Formula	Space group	Functional	Remark	Mixing enthalpy with respect to I4/m Ba2CaReS6 and I4/m Sr2CaReS6 [meV atom⁻¹]
Ba1 Ca1 Re1 S6 Sr1	No. 82	PET-OMat-S (machine-learned potential)	doubtful: the cell and its end members may not have kept one structure	-0.875